Q: What does HSE06 give for Mn2FeReO6 in P21/c?
A: The electronic permittivity is 8.26, the refractive index is 2.87, the birefringence is 0.418, the reflectance below the gap is 0.234 and the electronic polarisability is 18.2 Å³ per formula unit.

Q: What does r2SCAN give for CsH2F3 in P212121?
A: The electronic permittivity is 1.93, the ionic permittivity is 3.78, the refractive index is 1.39, the birefringence is 0.002, the reflectance below the gap is 0.026 and the electronic polarisability is 5.36 Å³ per formula unit.

Task: estimate the r2SCAN+U and HSE06 result for Rb2NaNiF6 in I4/mmm (remark: has imaginary modes).
Answer: electronic permittivity 2.27, refractive index 1.51, birefringence 0.025, reflectance below the gap 0.041, electronic polarisability 10.2 Å³ per formula unit and highest polar longitudinal frequency 653 cm-1

Q: What does HSE06 give for KInBr4 in Pnna?
A: The electronic permittivity is 2.99, the refractive index is 1.73, the birefringence is 0.018, the reflectance below the gap is 0.071 and the electronic polarisability is 19.7 Å³ per formula unit.